According to transition-state theory on optB88-vdW//r2SCAN+rVV10, tricarbonyl(trimethylenemethane)ruthenium adsorbed on a full inhibitor layer of (dimethylamino)dimethyl(octyl)silane (bound by SiMe2(nOct)(NMe2) → SiC12H28N* + ½ H2; 1.3 per nm²) on bare (111) face of copper (1.48 nm² supercell) (remark: not checked against measurements; with estimated vibrations) has a Arrhenius activation energy of molecular desorption (250 °C) of 0.64 eV, a log10 of the rate constant of molecular desorption in s⁻¹ (150 °C) of 10.0, a log10 of the rate constant of molecular desorption in s⁻¹ (250 °C) of 11.4 and a log10 of the rate constant of molecular desorption in s⁻¹ (350 °C) of 12.4.